Computed values

Task: estimate the PBE0-D3(BJ)//ωB97X-D3(BJ) result for gaseous GaCpMe (name: (cyclopentadienyl)(methyl)gallium) (remark: not checked against measurements).
Answer: vertical ionisation energy (VIE) 6.83 eV, adiabatic ionization potential 5.36 eV, EA (vertical) 0.72 eV, EA_ad (rearranged anion structure) 1.55 eV and VDE of the anion after isomerisation 2.22 eV

Q: What does DFT (r2SCAN) give for a Zn atom (bonded to 4 O at 1.97 to 2.02 Å) in amorphous In-Ga-Zn-O (In:Ga:Zn = 1:3:6) (pristine, quenched model 2) (remark: such values missed their lab check; a learned potential made the glass)?
A: The nuclear quadrupole coupling constant C_Q of ⁶⁷Zn is 17.0 MHz and the quadrupolar asymmetry parameter ηQ is 0.33.

Q: What does harmonic transition-state theory on r²SCAN+rVV10//rev-vdW-DF2 give for the reaction HMe-amd* → Me-amd* + H* on Al/Ni-terminated NiAl(110) (HMe-amd: N,N'-dimethylacetamidine, Me-amd: N,N'-dimethylacetamidinate) (remark: the same calculation in rev-vdW-DF2 missed its lab check on barriers)?
A: The log10 k_fwd (s⁻¹) at 200 °C is 9.4, the log10 k_fwd (s⁻¹) at 300 °C is 10.3, the log10 k_fwd (s⁻¹) at 400 °C is 11.0, the log10 of the reverse rate coefficient in s⁻¹ per surface site at 300 °C, for unit coverages of the reacting species is 4.6 and the common logarithm of the reaction probability per molecule striking the surface from the gas at 300 °C is 0.0.

Q: What does r²SCAN+rVV10 give for Au_n (n = 6) on O-precovered Ru(0001) (¼ ML O in hcp hollows, 2×2 periodicity) (most favorable stacked or standing-up configuration) (remark: the slab's magnetism may be an artefact)?
A: The shortest Au-Au distance in the cluster is 2.68 Å, the shortest interatomic distance to Ru in the surface is 2.69 Å, the cluster net charge from Bader analysis is -0.64 e, the μ_spin(cluster), Hirshfeld is 0.0 μB and the metal–support adhesion energy of the whole cluster, with the free cluster held in its adsorbed shape (positive if bound) is 10.21 eV.

Q: What does r²SCAN+rVV10 give for the etch step (*O)2SiF2 + COF2(g) → (*O)SiF3 + *OCOF (COF2 breaking the Si-O back bond; once the site has reacted with 1 HF) on α-cristobalite SiO2(101) with 4.9 single silanols per nm² (1.63 nm² cell) (remark: charges from the smooth valence density)?
A: The transition-state Bader charge summed over all atoms of the incoming gas is -0.27 e and the q_Bader summed over the atoms from the gas (adsorbed product state) is -0.30 e.

Task: estimate the r²SCAN+rVV10 result for acetylacetone (enol) adsorbed on hydroxylated wurtzite ZnO(10-10), with 3.0 terminal OH, 3.0 bridging OH and 3.0 H2O per nm² (coverage 0.75 per nm², intact) (remark: at best metastable, as a reacted form is lower in r2SCAN+rVV10).
Answer: total Bader charge summed over the adsorbate atoms, net of nuclear charge 0.01 e and change in vacuum level on adsorption -0.49 eV

Q: What does RPBE-D3//r²SCAN+rVV10 give for GaEt3 adsorbed on hydroxylated rutile SnO2(110), with 4.7 terminal OH and 4.7 bridging OH per nm² (undissociated, 0.78 molecules/nm²) (remark: not checked against measurements; the gap nearly closes, so it's sensitive to the cell and method; depends on the slab's thickness; at best metastable, as a reacted form is lower in r2SCAN+rVV10)?
A: The adsorbate binding energy Eb (more negative = stronger binding) is -0.82 eV.

Q: What does rev-vdW-DF2 give for Ir(C2H4)(acac)(ads) on Ir(211) (acac: acetylacetonate)?
A: The intra-adsorbate Ir–O bond length is 2.22 Å.

Q: What does DD-PBE0 on HSE06 geometries give for the V_Si-V_C complex in 4H-SiC (4H polytype, charge -3, spin 1/2, on the hexagonal site of C and the quasi-cubic site of Si, about Cs symmetry, nucleus: C with 4 Si at 1.87 to 1.91 Å, 1.87 Å from the atom with the most spin)?
A: The isotropic ¹³C hyperfine coupling constant is 8.22 MHz, the dipolar part of the ¹³C hyperfine interaction, (A∥ − A_iso)/2 is 3.25 MHz and the net spin within the atom's Voronoi cell is 0.033 electrons.

Q: What does DFT (r2SCAN) give for the diamond-cubic Si Σ3 (331)/(5 5 11)[1-10] ATGB (remark: not checked against measurements)?
A: The work of separation relative to the crystal's relaxed free surfaces is 3.01 J m⁻² and the work of separation of the perfect crystal along the grain boundary planes is 3.42 J m⁻².

Task: estimate the RPBE on r²SCAN geometries result for interstitial Ni in ZrB2 (P6/mmm) (remark: not checked against measurements; may not be converged with the cell's size; it pushes an atom of B off its site).
Answer: Ni defect formation energy (reference: elemental bulk Ni) 5.55 eV

Q: What does transition-state theory on HSE06-D3(BJ)//r²SCAN+rVV10 give for (benzene)(1,3-cyclohexadiene)ruthenium adsorbed on a full inhibitor layer of acetic acid (bound by AcOH + NH2* → C2H3O2* + NH3; 4.3 per nm²) on amorphous Si3N4 with 4.3 NH2 and 4.3 NH per nm² (1.16 nm² cell) (remark: not checked against measurements; one patch of a glass that a learned potential made; the slab has a lower form; with estimated vibrations)?
A: The Arrhenius activation energy Ea,des for desorption of the intact molecule, T = 250 °C is 0.74 eV, the 150 °C rate constant for desorption as the intact molecule, as log10(k/s⁻¹) is 9.1, the 250 °C rate constant for desorption as the intact molecule, as log10(k/s⁻¹) is 10.8 and the 350 °C rate constant for desorption as the intact molecule, as log10(k/s⁻¹) is 11.9.

Task: estimate the r²SCAN+rVV10 result for the band of the umbrella of CH3 bonded to O (3 modes per cell) at the reacting site after the step O-H* + Hf(OMe)4 → O-Hf(OMe)3* + MeOH on hydroxylated monoclinic HfO2(-111) slab carrying 2.3 bridging and 2.3 terminal OH groups per square nanometer (cell area 1.3 nm²) (remark: not checked against measurements; the product may have lower forms).
Answer: out-of-plane IR intensity per cell 2.5 km/mol

Q: What does CCSD(T)//ωB97X-D3(BJ) give for the polar dissociation of an isolated GaH3(C2H4) molecule to GaH2(C2H4)⁺ and H⁻ by electron impact (remark: not checked against measurements)?
A: The thermochemical reaction threshold ΔE(0 K) is 8.85 eV.

Task: estimate the DFT-PBEsol result for polar orthorhombic (Pca21) ZrO2 with Cd on 6.25% of the cation sites and compensating vacancies on 3.12% of the O sites (0 GPa, Zr30Cd2O62 quasirandom supercell, single configuration, single domain, 1-axis on the long axis, 3-axis on the polarization vector as defined from cubic fluorite) (remark: not checked against measurements).
Answer: elastic modulus C11 332 GPa, elastic modulus C22 340 GPa, elastic modulus C33 344 GPa, elastic modulus C23 123 GPa, elastic modulus C13 114 GPa and elastic modulus C12 138 GPa

Task: estimate the rev-vdW-DF2 result for a layer of adsorbed N(CH3)2 on β-Mo2N(001) with mixed Mo/N termination (surface cell area 1.08 nm²).
Answer: surface work function at 3.7 adsorbates/nm² 3.22 eV, Δq_Bader per adsorbate (mean, negative for electron gain) at 3.7 nm⁻² -0.52 e, surface work function at 4.6 adsorbates/nm² 3.14 eV, Δq_Bader per adsorbate (mean, negative for electron gain) at 4.6 nm⁻² -0.50 e, surface work function at 5.6 adsorbates/nm² 2.96 eV and Δq_Bader per adsorbate (mean, negative for electron gain) at 5.6 nm⁻² -0.52 e

Q: What does DFT (LDA) give for a bilayer of α-In2Se3 (fourfold side down) on α-In2Se3 (fourfold side up) in AcBbA AbBcA stacking (sites lettered from the bottom, anions in capitals) (remark: not checked against measurements; a layer's own planes slip at some shifts, so it may keep its form only by symmetry)?
A: The ΔE_stack vs. AcBbA BcCaB is 84.83 meV per unit cell and the vdW gap d_vdW (atomic plane to atomic plane) is 3.752 Å.

Q: What does HSE06 on r²SCAN+rVV10 geometries give for polar orthorhombic (Pca21) ZrO2 with Ba on 3.12% of the cation sites and compensating vacancies on 1.56% of the O sites (uniform switching through the tetragonal structure, (001) film, ε_biax = +2%, one quasirandom Zr31BaO63 cell) (remark: not checked against measurements; the tetragonal structure is no minimum here, so the path may pass by others)?
A: The ferroelectric switching barrier is 28.1 meV per formula unit.

Task: estimate the B2GP-PLYP-D3(BJ)//ωB97X-D3(BJ) result for the gas-phase dissociative ionization e⁻ + Ru(EtCp)Et(CO)2 → RuEt(CO)2⁺ + EtCp + 2 e⁻ (remark: not checked against measurements).
Answer: thermochemical reaction threshold ΔE(0 K) 11.18 eV

Task: estimate the PBE0-D3(BJ)//ωB97X-D3(BJ) result for the gas-phase dissociative electron attachment e⁻ + Se(OH)(OiPr) → Se(OiPr) + OH⁻ (remark: not checked against measurements).
Answer: thermochemical reaction threshold ΔE(0 K) 1.19 eV

Task: estimate the transition-state theory with Eckart tunneling on PBE0-D3(BJ)//ωB97X-D3(BJ) result for the gas-phase reaction TaI5 + CH3OH → Ta(CH3O)I4 + HI (remark: the same calculation in ωB97M-V missed its lab check on rates).
Answer: base-10 logarithm of the limiting high-pressure rate constant k∞ in cm³ molecule⁻¹ s⁻¹ at 100 °C -13.9, base-10 logarithm of the limiting high-pressure rate constant k∞ in cm³ molecule⁻¹ s⁻¹ at 200 °C -13.9, base-10 logarithm of the limiting high-pressure rate constant k∞ in cm³ molecule⁻¹ s⁻¹ at 300 °C -13.9 and base-10 logarithm of the limiting high-pressure rate constant k∞ in cm³ molecule⁻¹ s⁻¹ at 400 °C -13.9

Q: What does CCSD(T)//PBE0-D3(BJ) give for the gas-phase reaction NiCl2 → NiCl + Cl (remark: the program warned about an electronic state; a large T1 diagnostic)?
A: The molar reaction enthalpy at 298 K is 370.2 kJ mol⁻¹.

Q: What does r²SCAN+rVV10 give for a 4-atom Pt cluster on monolayer WS2 (unreacted with the surface) (remark: this method missed its lab check)?
A: The energy of the heaped or upright form less the flat-lying form is -1.58 eV.

Task: estimate the a mean-field microkinetic model on optB88-vdW//rev-vdW-DF2 (worse than guessing on published processes) result for thermal ALD of IrSi on Si-terminated IrSi(011) (axes b < a < c) from Ir(CH2CHCH2)3, then Si2Cl6, then H2 (doses: 10 Pa for 2 s then 100 Pa for 10 s then 100 Pa for 10 s, with 5 s purges) (remark: this model missed its lab check; growth from the precursor alone may be false; the model has no sink for the precursor's carbon, so any that stays limits growth; unlimited, CVD-like growth from an endless supply of gas, off the film's composition, with solid C favoured).
Answer: net Ir GPC at 300 °C 6.8 atoms/nm², net Si GPC at 300 °C 0.64 atoms/nm², net Ir GPC at 400 °C 120 atoms/nm² and net Si GPC at 400 °C 1.7 atoms/nm²

Q: What does harmonic transition-state theory on RPBE//rev-vdW-DF2 give for the surface reaction IrH(PF3)3_ads → IrH(PF3)2_ads + PF3_ads at the Al/Ir-terminated (110) surface of IrAl (remark: the barrier may be too low, as DFT didn't follow the whole path)?
A: The log10 k_fwd (s⁻¹) at 200 °C is 8.3, the log10 k_fwd (s⁻¹) at 300 °C is 9.2, the log10 k_fwd (s⁻¹) at 400 °C is 9.9 and the log10 of the reverse rate coefficient in s⁻¹ per surface site at 300 °C, for unit coverages of the reacting species is -1.1.

Task: estimate the DD-r²SCAN result for the V_Zr defect in monoclinic ZrO2 (M_tot = 1 μ_B at q = -3, M_tot = 0 μ_B at q = -4) (remark: one charge is never the lowest (negative U); the carrier changes its orbital on the way; such barriers missed their lab check, and real ones can be far lower).
Answer: height of the crossing point above the initial-state minimum in the configuration coordinate diagram, electron capture at q = -3 0.69 eV and Eb (Marcus), electron capture, q = -3 0.80 eV

Task: estimate the HSE06 on r²SCAN geometries result for an O atom (bonded to 1 Ga and 3 Zn; 2.85 Å from the defect) at interstitial H (charge -1; as a hydroxyl; nearest metals Ga at 2.3 Å, Zn at 2.5 Å, Zn at 2.8 Å, Zn at 2.9 Å and Zn at 3.0 Å) in a-GaZnO (Ga:Zn = 1:1) (remark: such values missed their lab check; a learned potential made the glass; metals trap two of the electrons, and in HSE06 such forms are almost never as stable as charge +1; includes a lasting rearrangement of the glass).
Answer: oxygen-17 quadrupolar coupling C_Q -3.51 MHz

Q: What does ωB97M-V//ωB97X-D3(BJ) give for the reaction GaClBr(g) + e⁻ → GaCl(g) + Br⁻(g) (remark: not checked against measurements)?
A: The thermochemical reaction threshold ΔE(0 K) is -1.87 eV.

Task: estimate the RPBE-D3//r²SCAN+rVV10 result for adsorbed ZnCl2 on bare amorphous InGaZnO4 (undissociated, 0.86 molecules/nm²) (remark: not checked against measurements; one small patch, and a learned potential made the glass).
Answer: adsorbate binding energy Eb (more negative = stronger binding) -2.24 eV

Q: What does ωB97M-V/C-PCM//B3LYP-D4 give for the reaction of the silicon oxynitride model cluster Si(NHSiH3)(OSiH3)(OH)-NHSiH3 with HF and H3O⁺ in water to break the Si–N bond (3 more waters included explicitly, 1 mol dm⁻³ etchant with its components already associated, proceeds associatively, not by the lowest path found) (remark: this method missed its lab check; rough, as a constrained structure stands in for a saddle; ωB97M-V's Si-N barriers are far below those from measured etch rates)?
A: The Gibbs free energy of activation ΔG‡ at 25 °C for the greatest climb from the reactants or any previously reached minimum is 24.3 kJ mol⁻¹.

Task: estimate the transition-state theory on PBE0-D3(BJ) result for the gas-phase reaction As(NEt2)3 + H2O → As(NEt2)2(OH) + HNEt2 (remark: not checked against measurements; the barrier from the reactants' complex may be much higher).
Answer: common logarithm of the pseudo-unimolecular rate constant in s⁻¹ at 200 °C with the co-reactant at 100 Pa -5.8, common logarithm of the pseudo-unimolecular rate constant in s⁻¹ at 300 °C with the co-reactant at 100 Pa -4.4 and common logarithm of the pseudo-unimolecular rate constant in s⁻¹ at 400 °C with the co-reactant at 100 Pa -3.5

Q: What does binary-encounter-Bethe (BEB) theory on Hartree-Fock orbitals with an ωB97M-V threshold give for gaseous COCl2 (name: carbonyl chloride) (remark: not checked against measurements)?
A: The Maxwell-averaged electron ionisation rate coefficient ⟨σv⟩ at Te = 2 eV is 7.9e-17 m³/s, the Maxwell-averaged electron ionisation rate coefficient ⟨σv⟩ at Te = 3 eV is 9.2e-16 m³/s, the Maxwell-averaged electron ionisation rate coefficient ⟨σv⟩ at Te = 5 eV is 7.8e-15 m³/s and the Maxwell-averaged electron ionisation rate coefficient ⟨σv⟩ at Te = 10 eV is 4.9e-14 m³/s.